Computed values

formula, space group, system, theory, remark, formation energy [eV]
h-magnesium monoxide, -, "neutral O-site vacancy, Mg-rich environment, 32 atoms per supercell", PBE, -, 0.9
La3YO6, P3m1, "neutral O-site vacancy (site 6 of 6), 30-atom supercell, referenced to the pure elements", rSCAN, doubtful: it includes the strain energy of another functional's geometry, 6.7
In2AsSb, P3m1, "neutral As vacancy, 36-atom cell, from the pure elements", SevenNet-0 (machine-learned potential), -, 1.3
CrSBr (chromium thiobromide), Pmmn, "neutral Cr-site vacancy, 36-atom supercell, referenced to the pure elements", LDA, doubtful: it includes the strain energy of another functional's geometry, 2.7
Zn4GeSiO8, I-4, "neutral Zn-site vacancy, 28-atom supercell, referenced to the pure elements", MACE-MPA-0 (machine-learned potential), -, 5.7
Al8As7Sb, Pm, "neutral H interstitial, 32-atom cell, from the pure elements", TPSS, doubtful: it includes the strain energy of another functional's geometry, 1.7
GaAl6BP8, P-42m, "neutral P-site vacancy (next to 1 B), 32-atom supercell, referenced to the pure elements", LDA, doubtful: it includes the strain energy of another functional's geometry, 3.7
ordered Hf0.5Zr0.5N, P-3m1, "neutral Hf-site vacancy, 32-atom supercell, referenced to the pure elements", WC, doubtful: it includes the strain energy of another functional's geometry, 4.4
paraelectric antimony sulphoiodide, Pnma, "neutral Sb-site vacancy, 24-atom supercell, referenced to the pure elements", r²SCAN+rVV10, doubtful: it includes the strain energy of another functional's geometry, 2.8
ordered Mg0.5Zn0.5F2, Cmmm, "neutral Mg-site vacancy, -2% biaxial strain in the (001) plane ({001} in the parent tetragonal cell), 24-atom supercell, referenced to the pure elements", PET-OMat-S (machine-learned potential), -, 11.6
ordered Sn0.25Si0.25Ge0.5, P1, "neutral Ge on the Si site (site 1 of 3), 24-atom supercell, referenced to the pure elements", LDA, doubtful, 0.0
SnPS3, Pc, "neutral S on the P site (site 2 of 2), 40-atom supercell, referenced to the pure elements", r²SCAN, -, 2.9